We ran SCAN+rVV10 on a bismuth atom occupying an antimony lattice site in tetragonal barium lanthanum antimonide (BaLaSb) (space group I4/mmm) (substitution level 1/10) (remark: doubtful: it includes the strain energy of another functional's geometry) and found that its substitution energy is 0.28 eV. When Pd4S (space group P-421c) is calculated with r²SCAN, the C33 is 198.5 GPa, the C44 is 33.78 GPa, the ν_H is 0.383, the aggregate compressional wave velocity V_P is 4.546 km s⁻¹, the polycrystalline shear wave velocity is 1.983 km s⁻¹ and the Debye temperature (elastic) is 271.0 K. When orthorhombic In2Ga3As4Sb (space group Imm2) is calculated with r²SCAN (remark: doubtful: the gap is so narrow that the bands may be inverted), the electron effective mass m* is 0.02 m_0. We ran HSE06+SOC on tetragonal Rb2TaSCl5 (space group I4mm) and found that its calculated largest gap near E_F is 3.329 eV and its calculated gap between the highest occupied and lowest unoccupied levels is 3.329 eV.